Computed values

1. tetragonal AgCo2Ta (space group P4/mmm), Ta-site vanadium, 25% V doping: PBE a-axis length 3.991 Å, length of lattice vector c 3.372 Å, mean dopant-site bond length (CN = 12) 2.647 Å, volume change per atom -1.762 %
2. trigonal GaScCu2O4 (space group P-3m1), Cd_{Cu} center, 12.5% Cd doping: WC (remark: doubtful) total spin moment m_s of the cell 0.436 μ_B, maximum atom-resolved spin moment 0.059 μ_B
3. CaC2-II (space group C2/c), (010) surface, 6.1 Å film: PBEsol calculated E_gap 1.67 eV
4. BN, Si_{B} center in a sheet, 6.25% Si doping: r2SCAN total spin moment m_s of the cell 1 μ_B, maximum atom-resolved spin moment 0.099 μ_B
5. tetragonal RhCo (space group P4/mmm), (110) face, t_film = 3.8 Å: PBE (remark: doubtful) specific surface energy 2.33 J/m²
6. cubic Sr3AsBr3 (space group Pm-3m), neutral Va_{As} center, 28-atom supercell, referenced to the pure elements: r2SCAN E_form 4.83 eV
7. ScGaN2 (space group P3m1): r2SCAN+D3(BJ) reciprocal of the direction-averaged inverse hole effective mass 2.561 m₀, shear modulus (VRH average) 62.32 GPa, Young's modulus (Voigt–Reuss–Hill average) 166.0 GPa, c11 270.7 GPa, c12 124.3 GPa, c13 123.8 GPa
8. rock-salt LaAs, (110) face, t_film = 19.7 Å: PBE average nearest-neighbour interatomic distance 3.037 Å, distance between the top and bottom atomic planes of the slab 17.41 Å, shortest interatomic distance d_min 2.947 Å
9. trigonal Na3ClI2 (space group P-3m1), (11-20) face, t_film = 6.6 Å: HSE06 electron affinity (EA) 2.18 eV
10. trigonal In6SbAs2P3 (space group P31m), Pb_{In} center (next to 1 As and 3 P), 16.7% Pb doping: LDA (remark: doubtful) total spin moment m_s of the cell 0.007 μ_B, maximum atom-resolved spin moment 0.001 μ_B
11. orthorhombic Ti3TaSi4 (space group Pmmm), Zr_{Ti} center (site 2 of 3), 8.33% Zr doping: r2SCAN density of states within about 0.4 eV of the Fermi energy 0.545 states/eV per atom
12. 3R-MoS2 (space group R3m), two-dimensional crystal, number of layers: 2: rev-vdW-DF2 (remark: doubtful) CBM effective mass 0.48 m₀
13. orthorhombic ordered W0.5Mo0.5Si2 (space group Cmmm), (100) face, t_film = 11.4 Å: PBE average nearest-neighbour interatomic distance 2.555 Å, distance between the top and bottom atomic planes of the slab 9.148 Å, shortest interatomic distance d_min 2.517 Å
14. orthorhombic Ga2InSb3 (space group Imm2): PBE (remark: doubtful) Θ_D (elastic) 220.7 K
15. MnP-type PtSi, As_{Si} center, on 1 of 16 sublattice sites: PET-MAD-S 1.6 (machine-learned potential) ΔE_sub 1.05 eV
16. beta-SiC, (110) face, hydrogen-terminated film, 15.4 Å thick: optB88-vdW electron affinity (EA) 3.45 eV
17. monoclinic In2O3 (space group C2/m), (100) face, t_film = 5.8 Å: HSE06@PBE IP 7.40 eV; vs experiment: In2O3 (Ia-3): ionisation energy = 8.15 eV
18. TiWCu (space group P3m1), neutral Cu-on-W antisite, 27-atom cell: r2SCAN density of states within about 0.4 eV of the Fermi energy 1.018 states/eV per atom
19. trigonal ordered W0.5Mo0.5Se0.75Te1.25 (space group P3m1), neutral Va_{W} center (next to 6 Te), cell size N_atoms = 36: rev-vdW-DF2 (remark: doubtful) total spin moment m_s of the cell 0.499 μ_B, maximum atom-resolved spin moment 0.042 μ_B
20. rhombohedral FeAgC2O6 (space group R-3): PBE (remark: not the ground state) maximum atom-resolved spin moment 3.808 μ_B
21. skippenite (Bi2Se2Te) (space group R-3m), two-dimensional crystal, 1-layer: LDA electron affinity (EA) 5.04 eV
22. Ta5NbC6 (space group Pmmm), Mo substituting for Ta (site 3 of 3), 10% Mo: PBE density of states within about 0.4 eV of the Fermi energy 0.338 states/eV per atom
23. Sc4Pd3PtSb4 (space group P-43m): r2SCAN (remark: doubtful: the gap is so narrow that the bands may be inverted) reciprocal of the direction-averaged inverse hole effective mass 0.253 m₀
24. monoclinic Ni3Co5Ge5Si3 (space group Pm): SevenNet-0 (machine-learned potential) shear modulus (VRH average) 44.75 GPa, Young's modulus (Voigt–Reuss–Hill average) 122.9 GPa, maximum zone-centre phonon frequency ω_max of the modelled cell 353.9 1/cm, Poisson's ratio (Voigt–Reuss–Hill average) 0.373, polycrystalline P-wave velocity 5.433 km s⁻¹, polycrystalline transverse sound velocity 2.445 km s⁻¹